a 180° wall with an (010) wall plane in the polar o-phase (Pca2_1) of ZrO$_{2}$ (tetragonal distortion pattern preserved, polar layers offset by half a unit cell, strain perpendicular to the polar axis of -3% along a and 0% along b) was studied in r2SCAN+rVV10, where its average zirconium bond length within a domain equals 2.146 Å, its l$_{av}$(Zr), domain wall equals 2.217 Å and its ⟨d(Zr)⟩, saddle point of wall motion equals 2.216 Å.